Computed values

Within r²SCAN, La3MnAlS7 [P63] is found to have an electrons per atom (filled shells, La 5d) of 1.7, an electrons per atom (filled shells, La 4f) of 0.2, a band centre from the valence band top (filled shells, La 4f) of -1.84 eV, an electrons per atom (filled shells, Mn 3d) of 5.3, a band centre from the valence band top (filled shells, Mn 3d) of -2.59 eV and an electrons per atom (filled shells, Al 3p) of 1.6. CaSnGe [Cmcm] was studied in r²SCAN, where its electrons per atom (filled shells, Ge 4p) equals 3.3 and its band centre from the Fermi level (filled shells, Ge 4p) equals -2.78 eV. Within r²SCAN, Ca$_2$Pd$_4$Ge$_3$Si [P$\bar{4}$m2] is found to have an electrons per atom (filled shells, Pd 4d) of 9.3, a band centre from the Fermi level (filled shells, Pd 4d) of -3.82 eV, an electrons per atom (filled shells, Ge 4s) of 1.5, a band centre from the Fermi level (filled shells, Ge 4s) of -8.92 eV, an electrons per atom (filled shells, Ge 4p) of 3.1 and a band centre from the Fermi level (filled shells, Ge 4p) of -3.26 eV. CoInTiS$_3$ [P2$_1$/m] was studied in r²SCAN, where its electrons per atom (filled shells, Co 3d) equals 7.6, its band centre from the valence band top (filled shells, Co 3d) equals -2.43 eV, its electrons per atom (filled shells, In 5s) equals 1.7, its band centre from the valence band top (filled shells, In 5s) equals -3.38 eV, its electrons per atom (filled shells, In 5p) equals 1.1 and its electrons per atom (filled shells, Ti 3d) equals 2.7.